We ran r²SCAN+rVV10 on rhombohedral InTe (R3m, #160) (absolute temperature 600 K) and found that its lattice thermal conductivity (a) is 3.1 W/(m K), its lattice thermal conductivity (b) is 3.1 W/(m K) and its lattice thermal conductivity (c) is 0.63 W/(m K). We ran r²SCAN+U on In2CrVO6 (R3) (remark: without LO-TO splitting) and found that its highest zone-center phonon frequency is 644 cm⁻¹. We ran r2SCAN on Ga2GeS (I-42d) and found that its largest shear thickness coupling k2 is 3.3 %, its largest clamped film e31f is 0.46 C/m² and its largest harvesting figure is 1.7 GPa. We ran HSE06 with spin–orbit coupling on hole carriers in monoclinic C2H3CuN4 (P21/c, #14) and found that its Seebeck coefficient at 300 K (doping 1e+18 per cm³) is 715 μV/K, its Seebeck coefficient at 300 K (doping 1e+19 per cm³) is 516 μV/K, its Seebeck coefficient at 300 K (doping 1e+20 per cm³) is 318 μV/K and its Seebeck coefficient at 300 K (doping 1e+21 per cm³) is 124 μV/K.